According to r2SCAN meta-GGA, SrCaBiTaO6 in R3 has an energy gain upon hole self-trapping of 0.90 eV and a depth of the hole polaron level of 1.89 eV.

According to r2SCAN+rVV10, F8 Ge2 Ti1 in #7 has an energy gain upon hole self-trapping of 1.47 eV and a depth of the hole polaron level of 3.08 eV.

According to r2SCAN meta-GGA, Na4Al3Ge3HO12 in P-43n has an energy gain upon hole self-trapping of 1.11 eV and a depth of the hole polaron level of 2.24 eV.

According to r2SCAN meta-GGA, clinoenstatite-type magnesium metagermanate has an energy gain upon hole self-trapping of 0.70 eV and a depth of the hole polaron level of 2.00 eV.

At the r2SCAN meta-GGA level, Cs6Rb3Al3H4F14 in Immm shows an energy gain upon hole self-trapping of 0.99 eV and a depth of the hole polaron level of 2.92 eV.

According to r2SCAN+rVV10, O17 S6 in #1 has an energy gain upon hole self-trapping of 1.17 eV and a depth of the hole polaron level of 2.55 eV.

At the r2SCAN+rVV10 level, Ba2 Ca1 Mo1 O6 in #87 shows an energy gain upon hole self-trapping of 0.69 eV and a depth of the hole polaron level of 2.10 eV.

According to r2SCAN meta-GGA, Mg₂C₃ (magnesium sesquicarbide) in #12 (remark: no self-trapped carrier was found) has an energy gain upon hole self-trapping of 0.00 eV.

According to r2SCAN meta-GGA, Li5Ga4Al11O10N10 in Pmc21 has an energy gain upon hole self-trapping of 0.01 eV and a depth of the hole polaron level of 0.78 eV.

At the r2SCAN meta-GGA level, scheelite-type sodium bismuth tungstate in #82 shows an energy gain upon hole self-trapping of 0.16 eV and a depth of the hole polaron level of 1.33 eV.

According to r2SCAN+rVV10, ordered inverse spinel magnesium orthostannate in #91 has an energy gain upon hole self-trapping of 0.72 eV and a depth of the hole polaron level of 1.98 eV.

According to r2SCAN meta-GGA, rock-salt BaO in Fm-3m has an energy gain upon hole self-trapping of 0.15 eV and a depth of the hole polaron level of 1.07 eV.

At the r2SCAN meta-GGA level, HfZrO₄ (HZO) in #115 shows an energy gain upon hole self-trapping of 0.70 eV and a depth of the hole polaron level of 2.46 eV.

According to r2SCAN meta-GGA, Be1 F4 Hg1 in #31 has an energy gain upon hole self-trapping of 1.12 eV and a depth of the hole polaron level of 2.68 eV.

According to r2SCAN meta-GGA, Li2TiSiO5 in P4/nmm has an energy gain upon hole self-trapping of 0.57 eV and a depth of the hole polaron level of 2.61 eV.

At the r2SCAN+rVV10 level, Na8(O2)(OH)6 in P-1 shows an energy gain upon hole self-trapping of 2.03 eV and a depth of the hole polaron level of 4.01 eV.

At the r2SCAN meta-GGA level, Cd1 F8 Y2 in #14 shows an energy gain upon hole self-trapping of 1.41 eV and a depth of the hole polaron level of 3.70 eV.

At the r2SCAN+rVV10 level, Mg3Zn12GeF32 in C2 shows an energy gain upon hole self-trapping of 1.73 eV and a depth of the hole polaron level of 3.28 eV.

According to r2SCAN meta-GGA, Al3 Ga1 N4 in #6 (remark: no self-trapped carrier was found) has an energy gain upon hole self-trapping of 0.00 eV.

At the r2SCAN+rVV10 level, ZnSeO₃ (zinc selenite) in #62 shows an energy gain upon hole self-trapping of 0.42 eV and a depth of the hole polaron level of 1.26 eV.

According to r2SCAN meta-GGA, Au1 La1 O2 in #166 has an energy gain upon hole self-trapping of 0.48 eV and a depth of the hole polaron level of 1.26 eV.

At the r2SCAN meta-GGA level, Al1 K1 O1 S1 in #64 shows an energy gain upon hole self-trapping of 0.42 eV and a depth of the hole polaron level of 1.15 eV.

At the r2SCAN meta-GGA level, orthorhombic YF3 in Pnma shows an energy gain upon hole self-trapping of 1.56 eV and a depth of the hole polaron level of 4.19 eV.

At the r2SCAN+rVV10 level, Al8 Cl8 O7 in #35 shows an energy gain upon hole self-trapping of 1.42 eV and a depth of the hole polaron level of 2.85 eV.

At the r2SCAN meta-GGA level, SrO in P63/mmc shows an energy gain upon hole self-trapping of 0.61 eV and a depth of the hole polaron level of 1.56 eV.

At the r2SCAN+rVV10 level, Al2 Ca1 Se4 in #82 shows an energy gain upon hole self-trapping of 0.40 eV and a depth of the hole polaron level of 1.12 eV.

According to r2SCAN+rVV10, Cs10ICl9 in P4/mmm has an energy gain upon hole self-trapping of 0.51 eV, a depth of the hole polaron level of 1.43 eV and an activation energy for hole hopping of 0.03 eV.

According to r2SCAN+rVV10, PbSeO₄ (lead selenate) in #15 has an energy gain upon hole self-trapping of 0.20 eV and a depth of the hole polaron level of 1.48 eV.

At the r2SCAN+rVV10 level, F5 Na2 O1 Sb1 in #31 shows an energy gain upon hole self-trapping of 1.52 eV and a depth of the hole polaron level of 3.06 eV.

At the r2SCAN meta-GGA level, HfGeO₄ (hafnium germanate) in #141 shows an energy gain upon hole self-trapping of 0.55 eV and a depth of the hole polaron level of 1.69 eV.

At the r2SCAN+rVV10 level, Be1 Te4 Zn3 in #215 (remark: no self-trapped carrier was found) shows an energy gain upon hole self-trapping of 0.00 eV.

At the r2SCAN meta-GGA level, Ga2 Li1 O13 Ta3 Zr1 in #4 shows an energy gain upon hole self-trapping of 1.05 eV and a depth of the hole polaron level of 2.39 eV.